At the DFT-r2SCAN level, Al₁₂Sr (I4/mmm) shows a DOS at the Fermi level of 0.41 per eV per atom.
According to DFT-r2SCAN, Mg6PdPt5 (Cmmm) has a DOS at the Fermi level of 0.20 per eV per atom.
At the DFT-r2SCAN level, ZrTa2N4 (Cmcm) shows a DOS at the Fermi level of 0.43 per eV per atom.
According to r2SCAN+rVV10, TaSb (P4/nmm) has a DOS at the Fermi level of 0.25 per eV per atom.
At the r2SCAN+rVV10 level, Ag₅SiTe₆ (C2/m) shows a DOS at the Fermi level of 0.44 per eV per atom.
At the DFT-r2SCAN level, Co₄IrNb (F-43m) shows a DOS at the Fermi level of 0.81 per eV per atom.
At the r2SCAN+U level, Ag₂AsNi₂O₆ (C2/m) shows a DOS at the Fermi level of 0.29 per eV per atom.
According to r2SCAN+rVV10, Ce₂KSe₄ (Imma) has a DOS at the Fermi level of 1.52 per eV per atom.
At the DFT-r2SCAN level, BaGa₃Sn (I4mm) shows a DOS at the Fermi level of 0.23 per eV per atom.
At the DFT-r2SCAN level, CrFe₂Ni₆ (Fmmm) shows a DOS at the Fermi level of 0.74 per eV per atom.
According to DFT-r2SCAN, Cr₂Te₄V (Cm) has a DOS at the Fermi level of 0.39 per eV per atom.
According to DFT-r2SCAN, BCo (Cmcm) has a DOS at the Fermi level of 0.30 per eV per atom.